Computed values

Within DFT (PBEsol), the step edge parallel to [-12-10] (vicinal tilt toward (0001)) between (10-11) terraces of Co (space group P6<sub>3</sub>/mmc, No. 194) (one-layer step derived from non-reconstructed vicinal (30-34), 14.5 Å terraces capped by a narrowly spaced plane pair, energetically preferred edge termination at the PBEsol level, its lowest-coordination site being Co with 7 nearest neighbors) is found to have a drop in ledge energy per repeat length on geometry optimization of 44 meV, a number of extra broken bonds per step period relative to the terraces (2.92 Å cutoff) of 1.44, a repeat distance along the step of 2.45 Å and a height of the surface step of 1.87 Å.

The open [11-2] step on the (111) surface of Pt (space group Fm-3m, No. 225) (no reconstruction, monolayer-high, from the (132) vicinal surface with 5.5 Å wide terraces) was studied in DFT (PBEsol), where its drop in ledge energy per repeat length on geometry optimization equals 333 meV, its number of extra broken bonds per step period relative to the terraces (3.32 Å cutoff) equals 4, its repeat distance along the step equals 4.80 Å and its height of the surface step equals 2.26 Å.